r2SCAN+rVV10 gives KGaSb4 in #62 a ρ_calc of 5.08 g/cm³, an E_compound − E_competing phases of -27 meV per atom and an E_coh of 2.83 eV atom⁻¹.

DFT-r2SCAN gives ScHf2Ir3 in #123 a V/N of 17 A^3/atom.

r2SCAN+rVV10 predicts that Na15Ba12PdAs16 in #8 has a V/N of 27 A^3/atom.

DFT-r2SCAN gives the (0001) surface of In6MoO12 in R-3 an E_vac − E_VBM of 7.1 eV.